Calculated properties

[one-shot HSE06 on r2SCAN+rVV10 orbitals and geometries] free-standing fluorite-type CeO2 (Fm-3m) nanosheet with (100) faces and 6 cation layers, 29 Å² surface cell, 3 H2O added to each of the top and bottom faces (remark: not checked against measurements; some molecules are loosely bound and turn easily; sensitive to the arrangement of H; one-shot gaps come out too wide in this compound; the k-mesh can miss a band edge): depth of the conduction band minimum below the higher of the two surface vacuum levels = 3.07 eV, electron affinity Eea of the termination with the lower vacuum energy = 2.79 eV, computed band-gap energy (counting any surface states) = 4.53 eV
[PBE0-D3(BJ)//ωB97X-D3(BJ)] the gas-phase dissociative ionization e⁻ + TiCl4(AsH3) → TiCl3(AsH3)⁺ + Cl + 2 e⁻ (remark: not checked against measurements): reaction threshold energy from thermochemistry at 0 K = 10.80 eV
[scalar-relativistic r2SCAN] neutral N atom interacting with a neutral V atom in vacuum, lowest electronic state found, classical scattering, repulsive part of the potential, vs. center-of-mass energy (remark: not checked against measurements): momentum transfer cross-section σmt at a collision energy of 100 eV = 1.90 Å², momentum transfer cross-section σmt at a collision energy of 300 eV = 1.14 Å², momentum transfer cross-section σmt at a collision energy of 1000 eV = 0.531 Å², momentum transfer cross-section σmt at a collision energy of 3000 eV = 0.215 Å²
[transition-state theory on optB88-vdW//r2SCAN+rVV10] clean (111) surface of copper, reaction Hf(NMe2)4 → Hf(NMe2)3* + NMe2* (Hf(NMe2)4 = tetrakis(dimethylamido)hafnium) at a full inhibitor layer of 3-hexyne (bound by hexyne → C6H9* + ½ H2; 2.7 per nm²), supercell area 1.48 nm², p_gas = 10 Pa (remark: not checked against measurements; an unconfirmed saddle; the product can fall back, so it assumes a further step that takes 1 s; with estimated vibrations): log10 of the net turnover frequency in s⁻¹ at 150 °C, neglecting competing reactions = -30.2, log10 of the net turnover frequency in s⁻¹ at 250 °C, neglecting competing reactions = -28.0, log10 of the net turnover frequency in s⁻¹ at 350 °C, neglecting competing reactions = -26.4
[DFT (PBEsol)] Ni2Al3 in P-3m1, antisite disorder, long-range order parameter 0.00, where 1 is ordered and 0 random (remark: the lattice partly rebuilt itself on relaxing; a cell changed shape, which a film might not allow): smallest nearest-neighbour separation between nickel atoms = 2.30 Å, d_min(Ni–Al) = 2.25 Å, smallest nearest-neighbour separation between aluminum atoms = 2.46 Å
[hybrid DFT (HSE06)] diamond cubic elemental silicon in Fd-3m, #227, Zn-vacancy complex (Zn(Si)–Vac(Si)), charge -1, spin 1/2, about Cs symmetry, nucleus: Si with 4 Si at 2.35 to 2.36 Å, 8.74 Å from the atom with the most spin, mean of 2 alike (remark: the isotropic part lacks core polarization): A_iso(²⁹Si) = -11.6 MHz, axial component b of the ²⁹Si hyperfine tensor (A∥ = a + 2b) = -2.67 MHz
[optB88-vdW//r2SCAN+rVV10] amorphous Si3N4 with 4.3 NH2 and 4.3 NH per nm², reaction NH2* + imidazole → N2C3H3* + NH3, 1.16 nm² cell (remark: r2SCAN+rVV10 missed its lab check on barriers; its edge-sharing tetrahedra may be unusually reactive; one patch of a glass that a learned potential made; other bonds change too; the slab has a lower form): activation barrier from the adsorbed state = 1.63 eV, ETS relative to the separated reactants = 0.63 eV
[PBEsol on HSE06 geometries] monoclinic indium gallium zinc oxide in P2/m, #10, substitutional S impurity at the O site (S(O)), Ga and Zn ordered in rows, charge +1, spin 1/2, on the O site with 2 Ga and 2 Zn at a mean 2.03 Å, about Cs symmetry, nucleus: In with 6 O at 2.14 to 2.24 Å, 4.64 Å from the atom with the most spin, mean of 2 alike (remark: this charge is never the stable one): indium-115 quadrupole coupling constant eQV_zz/h = 195 MHz, atomic spin population (Voronoi partitioning) = 0.000 electrons